adlayer of cod on Al/Cu-terminated η2-CuAl(001) (axes b < c < a), 1.23 nm² cell, cod: 1,5-cyclooctadiene by optB88-vdW//rev-vdW-DF2 (remark: not checked against measurements; a forced packing, past saturation) -> mean adsorption energy per adsorbate at 4.1 per nm² (negative values mean binding) -0.46 eV